First-principles data

Formula & Space group & Case & Functional & Remark & Result \\
\hline
In-Zn-O in the amorphous phase (In:Zn at. ratio 1:2) & - & O atom (bonded to 4 In; 3.72 Å from the defect) at interstitial H (charge -1; as H on metal; nearest metals Zn at 1.8 Å, In at 1.9 Å, In at 2.3 Å, Zn at 2.8 Å and Zn at 3.2 Å) & LAK on r2SCAN geometries & such values missed their lab check; a learned potential made the glass; usually not the lowest form at this charge; includes a lasting rearrangement of the glass & quadrupole coupling C_Q of ¹⁷O -0.60 MHz \\
amorphous In-Ga oxide (In:Ga = 3:1) & - & In atom (bonded to 6 O; 3.74 Å from the defect) at interstitial H (charge +1; as a hydroxyl; nearest metals Ga at 2.2 Å, In at 2.6 Å, In at 3.0 Å, Ga at 3.1 Å and In at 3.2 Å) & HSE06 on r2SCAN geometries & such values missed their lab check, which had only other elements; a learned potential made the glass & quadrupole coupling C_Q of ¹¹⁵In 222 MHz \\
InAl3P4 & P-43m & Sr substitutional on In (Sr_In), an ordered alloy & HSE & - & distance from the Sr atom to its nearest neighbour, P (charge -1) 2.77 Å; displacement of the Sr atom from the lattice site (charge -1) 0.04 Å \\
Ga-Zn-O in the amorphous phase (Ga:Zn at. ratio 1:2) & - & Zn atom (bonded to 4 O at 1.91 to 2.01 Å), defect-free, quenched sample 3 & r²SCAN & such values missed their lab check; a learned potential made the glass & quadrupole coupling C_Q of ⁶⁷Zn 12.9 MHz; field-gradient asymmetry η 0.40 \\